Calculated properties

tetragonal Nb₂Mo₅ (#139) (+1.6% uniaxial strain along [110], other dimensions held) was studied in hybrid DFT (HSE06), where its calculated band-gap energy equals 0.00 eV.

Rb2PtC6N6 (P-31m) was studied in DFT (r2SCAN), where its calculated band-gap energy equals 5.99 eV.